DFT results

Crystal; Case; Theory; Remark; out-of-plane IR intensity per cell [km/mol]
hydroxylated MgO(111), with 13.1 bridging OH per nm²; band of the antisymmetric deformation of CH3 bonded to Si (6 modes per cell) at the reacting site after the step O-H* + SiMe3(NMe2) → O-SiMe3* + HNMe2, cell covering 0.9 square nanometres; rev-vdW-DF2; "not checked against measurements; the product may have lower forms"; 6.1